Q: What does PBEsol ΔSCF on r²SCAN+rVV10 geometries give for a surface Zn atom (bonded to 4 O; 2.5 Å below the adsorbate-free surface's top heavy atom) beside the adsorbed product of the step O-AlEt2* + H2O → O-AlEt(OH)* + C2H6 (earlier: AlEt3 monomer binds at O-H and loses Et as C2H6) on amorphous InGaZnO4 with 6.9 OH per nm² (coverage 0.86 per nm²) (remark: its lab check passed, but had no case like this; one small patch, and a learned potential made the glass; the surface is metastable, as it has a lower form; the product may have lower forms)?
A: The core-level Zn 2p3/2 binding-energy shift (relative to the substrate's own line) is 0.16 eV.

Q: What does HSE06 ΔSCF on r²SCAN+rVV10 geometries give for a Zn atom (in C2H5Zn; bonded to C, and to 2 O of the surface) of the adsorbed product of the step O-H* + ZnEt2 → O-ZnEt* + C2H6 on OH-terminated amorphous Al2O3 (7.2 OH nm⁻²) (coverage 0.90 per nm²) (remark: not checked against measurements; one small patch, and a learned potential made the glass; the surface is metastable, as it has a lower form; the product may have lower forms)?
A: The core-level Zn 2p3/2 binding-energy shift (relative to Zn bonded to 2 C in gaseous ZnEt2) is -0.65 eV.